First-principles data

* an isolated pair of neutral Ca and Nb atoms, lowest electronic state found, classical scattering by the repulsive part of the potential, Nb striking Ca at rest, by laboratory energy: scalar-relativistic r²SCAN (remark: not checked against measurements) nuclear stopping cross section at 332 eV 567 eV Å², nuclear stopping cross section at 995 eV 1040 eV Å², nuclear stopping cross section at 3318 eV 1810 eV Å², nuclear stopping cross section at 9954 eV 2640 eV Å²